DFT results

Formula  System  Method  Remark  Result
a-HfO2 with a surface OH coverage of 6.7 per nm²  reaction O-H* + Hf(MeCp)2Me(OMe) → O-Hf(MeCp)2Me* + MeOH (Hf(MeCp)2Me(OMe) = methoxo(methyl)bis(methylcyclopentadienyl)hafnium) at a full inhibitor layer of ethanol (bound by EtOH + OH* → C2H5O* + H2O; 5.9 per nm²), 1.19 nm² cell, gas at 10 Pa  transition-state theory on r2SCAN+rVV10  not checked against measurements; a surface atom is drawn up, over an unknown barrier; one patch of a glass that a learned potential made; the separated products may be too high; with estimated vibrations  k_B T² d ln k_des/dT for the gaseous product at 250 °C 0.38 eV; log10 of the frequency factor for desorption of the gaseous product in s⁻¹ at 250 °C 15.7; decadic logarithm of the rate constant for release of the gaseous product from the surface in s⁻¹ at 250 °C 12.0
wurtzite CoO(0001) with 5.7 bridging OH per nm² (a model of cobalt's native oxide)  reaction Ru(tmm)(CO)3 → Ru(tmm)(CO)2* + CO (Ru(tmm)(CO)3 = tricarbonyl(trimethylenemethane)ruthenium) at a full inhibitor layer of butylphosphonic acid (bound by BuPO3H2 → PC4H10O3* + H*; 2.8 per nm²), less one molecule per cell,, 1.40 nm² cell, gas at 10 Pa  transition-state theory on optB88-vdW//r2SCAN+rVV10  not checked against measurements; a product has no bond to the surface, and might desorb; the separated products may be too high; this method nearly closes the oxide's gap; with estimated vibrations  k_B T² d ln k_des/dT for the gaseous product at 250 °C 0.83 eV; decadic logarithm of the rate constant for release of the gaseous product from the surface in s⁻¹ at 250 °C 7.7
clean Cu(111)  reaction [C3H7O]* + HfCp(NMe2)3 → NMe2* + [C3H7O]Hf(C5H5)(NMe2)2 (HfCp(NMe2)3 = (cyclopentadienyl)tris(dimethylamido)hafnium) at a full inhibitor layer of isopropanol (bound by iPrOH → C3H7O* + ½ H2; 3.4 per nm²), less one molecule per cell,, 1.48 nm² cell, gas at 10 Pa  transition-state theory on optB88-vdW//r2SCAN+rVV10  not checked against measurements; with estimated vibrations  k_B T² d ln k_des/dT for the gaseous product at 250 °C 1.02 eV; decadic logarithm of the rate constant for release of the gaseous product from the surface in s⁻¹ at 250 °C 11.7
amorphous Si3N4 surface with 4.3 F atoms and 4.3 NH groups per nm²  reaction N-H* + Hf(NEtMe)4 → N-Hf(NEtMe)3* + HNEtMe (Hf(NEtMe)4 = tetrakis(ethylmethylamido)hafnium), 1.16 nm² cell, gas at 10 Pa  transition-state theory on ωB97M-V//r2SCAN+rVV10  not checked against measurements; its edge-sharing tetrahedra may be unusually reactive; one patch of a glass that a learned potential made; the slab has a lower form; with estimated vibrations  k_B T² d ln k_des/dT for the gaseous product at 250 °C 0.63 eV; decadic logarithm of the rate constant for release of the gaseous product from the surface in s⁻¹ at 250 °C 7.4
native oxide of molybdenum, modeled as amorphous MoO3 with 4.1 OH per nm²  reaction O-H* + Hf(NMe2)4 → O-Hf(NMe2)3* + HNMe2 (Hf(NMe2)4 = tetrakis(dimethylamido)hafnium) at a full inhibitor layer of 3-hexyne (bound by hexyne + H* → C6H11*; 2.7 per nm²), less one molecule per cell,, 1.46 nm² cell, gas at 10 Pa  transition-state theory on r2SCAN+rVV10  not checked against measurements; a surface atom is drawn up, over an unknown barrier; one patch of a glass that a learned potential made; with estimated vibrations  k_B T² d ln k_des/dT for the gaseous product at 250 °C 0.65 eV; log10 of the frequency factor for desorption of the gaseous product in s⁻¹ at 250 °C 18.8; decadic logarithm of the rate constant for release of the gaseous product from the surface in s⁻¹ at 250 °C 12.5
methylated amorphous SiO2 (a model of SiOCH), with 2.8 Si-CH3 and 1.4 OH per nm²  reaction O-H* + Ru(acac)2(CO)2 → O-Ru(acac)(CO)2* + Hacac (Ru(acac)2(CO)2 = bis(acetylacetonato)dicarbonylruthenium) at a full inhibitor layer of acetic acid (bound by AcOH + OH* → C2H3O2* + H2O; 0.7 per nm²), 1.45 nm² cell, gas at 10 Pa  transition-state theory on optB88-vdW//r2SCAN+rVV10  not checked against measurements; one patch of a glass that a learned potential made; the slab may have a lower form; with estimated vibrations  k_B T² d ln k_des/dT for the gaseous product at 250 °C 0.98 eV; decadic logarithm of the rate constant for release of the gaseous product from the surface in s⁻¹ at 250 °C 9.4
O-covered TiN(111) (1 ML O in the sites the next N layer would occupy), 1/3 of the O carrying H  reaction O-H* + CoCp(CO)2 → O-Co(CO)2* + CpH (CoCp(CO)2 = dicarbonyl(cyclopentadienyl)cobalt), 0.93 nm² cell, gas at 10 Pa  transition-state theory on optB88-vdW//r2SCAN+rVV10  not checked against measurements; a structure isn't fully relaxed  k_B T² d ln k_des/dT for the gaseous product at 250 °C 0.91 eV; decadic logarithm of the rate constant for release of the gaseous product from the surface in s⁻¹ at 250 °C 9.0
Si(100)-(2×1), with one H on each dimer atom, carrying the product of MoOCl4 → MoOCl3* + Cl* (opening one of the surface's Si-Si bonds)  reaction MoCl3(μ-O)* + H2 → MoHCl2(μ-O)* + HCl, 1.18 nm² cell, gas at 10 Pa  transition-state theory on rev-vdW-DF2//r2SCAN+rVV10  not checked against measurements; other bonds change too; the precursor's own reaction is doubtful  k_B T² d ln k_des/dT for the gaseous product at 250 °C 0.24 eV; decadic logarithm of the rate constant for release of the gaseous product from the surface in s⁻¹ at 250 °C 12.3